Compound  Space group  Functional  Superconducting temperature by isotropic Eliashberg theory [K]
GaLi4Ge3  P4/mmm, No. 123  isotropic Eliashberg theory in PBEsol  3.1